First-principles data

Cu on Al sites at the coincidence-matched interface of Si-terminated 3C-SiC(111) with Al$_3$Sc(111), one solute atom per 1.16 nm², matched at 4:13 surface cells, rotated by 13.9°, SiC strained by 4.1% and 4.1% / PBEsol (remark: not checked against measurements; an idealized interface, with no sites tried inside the SiC) / segregation energy from a substitutional site in bulk Al3Sc (negative if bound) (most stable site): 0.03 eV
Ru substituting for Sc at the Al$_3$Sc(111)/Ti-terminated TiN(111) coincidence interface, substituting for Sc 3.6 Å from the interface plane, one solute atom per 0.87 nm², matched at 1:4 surface cells, rotated by 0°, TiN strained by -3.4% and -3.4% / r²SCAN (remark: not checked against measurements; an idealized interface, with no sites tried inside the TiN) / segregation energy from a substitutional site in bulk Al3Sc (negative if bound): -0.01 eV
Ni substituting for Sc at the Σ5 (310)[001] symmetric tilt grain boundary in L12 Al3Sc, substituting on the most open Sc site, one solute atom per 1.06 nm² / r²SCAN (remark: not checked against measurements; the solute relaxes over 1 Å off that site) / segregation energy from a substitutional site in bulk Al3Sc (negative if bound): -0.10 eV